First-principles data

Within RPBE//r²SCAN+rVV10, the reaction Sc(OCH3)* + F* + Si(CH3)3(OCH3)(g) → Sc(OCH3)2* + SiF(CH3)3(g) at a top Sc atom (originally bonded to 5 F) on ScF3(100) at its fivefold site (1.62 nm² cell) (remark: not checked against measurements) is found to have a ΔE of ligand uptake of 0.31 eV.
Within harmonic transition-state theory on r²SCAN+rVV10//rev-vdW-DF2, the splitting of surface-bound CH3OH into surface-bound CH3O and one H adatom on Mo(110) with C6H5C2H5 preadsorbed at an areal density of 1.7 nm⁻² (1.75 nm² cell, PhEt: ethylbenzene) (remark: the same calculation in rev-vdW-DF2 missed its lab check on clean surfaces' barriers; the search may have missed a lower arrangement of the layer) is found to have a log10 of the forward rate coefficient in s⁻¹ at 200 °C of 12.7, a log10 of the forward rate coefficient in s⁻¹ at 300 °C of 12.7, a log10 of the forward rate coefficient in s⁻¹ at 400 °C of 12.7 and a log10 kb (s⁻¹ per site, unit coverages) at 300 °C of -2.4.
Within DFT-r2SCAN, interstitial Mo in zinc-blende GaAs (space group F-43m) is found to have a nearest-neighbour Mo–Ga distance, charge state +2 of 2.56 Å, a nearest-neighbour Mo–Ga distance, charge state +1 of 2.52 Å and a nearest-neighbour Mo–Ga distance, charge state 0 of 2.52 Å.
Within DFT-PBEsol, Mo3 cluster on Rh(111) (lowest-energy isomer identified, without surface reaction) (remark: the same calculation in r2SCAN+rVV10 missed its lab check) is found to have an energy released per atom when isolated adatoms aggregate into the cluster (positive if exothermic) of 0.36 eV, an E_(N−1) + E1 − EN (adsorbed clusters and isolated adatom) of 1.05 eV, an E/atom above the bulk metal of 1.10 eV and a mean adsorption energy per atom relative to free atoms (positive = exothermic) of 6.02 eV.